Computed values

Y8Te3 [#166], same cell size and shape as Y8Se3 / PBEsol / density of states within about 0.4 eV of the Fermi level 1.006 states/eV per atom
Hf4CO2N [P4/mmm], on the lattice of Ti4CO2N / r2SCAN / density of states within about 0.4 eV of the Fermi level 0.269 states/eV per atom
CoPt3Fe12 [#123] / PBEsol (remark: doubtful) / density of states within about 0.4 eV of the Fermi level 0.855 states/eV per atom
VZnHgGa [#139] / HISS / density of states within about 0.4 eV of the Fermi level 0.238 states/eV per atom
ordered Sr0.5Ca0.5IrO3 [#12] / optB86b-vdW / density of states within about 0.4 eV of the Fermi level 0.505 states/eV per atom / spin polarisation near the Fermi level -4.32 % / largest spin moment on one atom 0.410 μB
GeSi3C3Sn [#156], uniaxial strain ε = -1% along [0001] / PBEsol / density of states within about 0.4 eV of the Fermi level 0.144 states/eV per atom / energy relative to the unstrained cell 0.979 meV/atom / uniaxial stress, positive in tension -2.272 GPa
SiSe2 [Pa-3] / HSE06+D3(BJ) / density of states within about 0.4 eV of the Fermi level 0.245 states/eV per atom
FeIr4 [#12], under biaxial strain of -3% in the (001) plane, other dimensions fixed / HSE06 / density of states within about 0.4 eV of the Fermi level 0.481 states/eV per atom / largest spin moment on one atom 3.423 μB
PdSn3P4 [#38] / HSE06 / density of states within about 0.4 eV of the Fermi level 0.195 states/eV per atom
MgCdScN [#160] / r2SCAN / density of states within about 0.4 eV of the Fermi level 0.512 states/eV per atom / energy relative to the P2/m order -165.7 meV/atom
ScZn4As2 [#136] / r2SCAN / density of states within about 0.4 eV of the Fermi level 0.464 states/eV per atom
Ca7Bi3O2 [#139], biaxially strained by +2.4% in the (001) plane / AM05 / density of states within about 0.4 eV of the Fermi level 0.484 states/eV per atom
ordered Hf0.8Zr0.2Mn [#123], magnetic moments reversed on every other (110) plane / PBEsol (remark: doubtful) / density of states within about 0.4 eV of the Fermi level 1.478 states/eV per atom
MgHg2Hf3Ti3Ag3 [#35], +1% strain along [010], no Poisson relaxation / r2SCAN / density of states within about 0.4 eV of the Fermi level 0.567 states/eV per atom / energy relative to the unstrained cell 0.738 meV/atom / uniaxial stress, positive in tension 1.320 GPa
PdGe2 [#64] / HSE06 / density of states within about 0.4 eV of the Fermi level 0.295 states/eV per atom
ordered Hf0.5Zr0.5CuGa [#164] / HSE06 / density of states within about 0.4 eV of the Fermi level 0.470 states/eV per atom
Sc4Hf2TlIn [#123], biaxially strained by +1.5% in the (001) plane / r2SCAN / density of states within about 0.4 eV of the Fermi level 0.949 states/eV per atom / energy relative to the unstrained cell 1.810 meV/atom / mean in-plane stress, positive in tension 0.884 GPa
CoNiAgSb4 [#12] / r2SCAN / density of states within about 0.4 eV of the Fermi level 0.511 states/eV per atom
CoRh2Te2Se2 [#74] / PBEsol (remark: doubtful: the average over energy may be far from the value at the Fermi level itself, and can even change the other way) / density of states within about 0.4 eV of the Fermi level 0.581 states/eV per atom
Nb10Pb7 [#162], biaxially strained by -2.4% in the (0001) plane / r2SCAN-L / density of states within about 0.4 eV of the Fermi level 0.679 states/eV per atom
Ni5Ge [C2/m] / r2SCAN / density of states within about 0.4 eV of the Fermi level 1.034 states/eV per atom / spin polarisation near the Fermi level -48.42 % / largest spin moment on one atom 0.544 μB
VMnCo4Ga2 [#166], ordered R-3m structure with 100% unlike-atom pairs / r2SCAN / density of states within about 0.4 eV of the Fermi level 0.462 states/eV per atom / spin polarisation near the Fermi level 42.67 % / largest spin moment on one atom 3.300 μB
HfSnSi4CGe5 [R3] / LDA / density of states within about 0.4 eV of the Fermi level 0.447 states/eV per atom
V3ZrS8 [#166] / rev-vdW-DF2 / density of states within about 0.4 eV of the Fermi level 0.614 states/eV per atom / spin polarisation near the Fermi level 27.85 % / largest spin moment on one atom 0.655 μB